Calculated properties

When the W-doped (10-13)[1-210] symmetric tilt grain boundary in hcp Ru (substituted for Ru, areal solute concentration 2.25 atoms/nm²) is calculated with DFT (r2SCAN), the d_min(W-Ru) is 2.70 angstrom, the tungsten solute charge by Bader partitioning is 0.89 e and the change in grain boundary normal expansion with respect to the clean boundary is 0.02 angstrom.